Al on Si's site next to Au on Si's site in diamond cubic Si in Fd-3m (charge -1, spin 1/2, about Cs symmetry, nucleus: Au with 3 Si at 2.36 to 2.40 Å and 1 Al at 2.53 Å, part of the defect, 2.4 Å from the atom with the most spin) was studied in r2SCAN on HSE06 geometries, where its net spin on the atom (in its Voronoi cell) equals 0.162 electrons.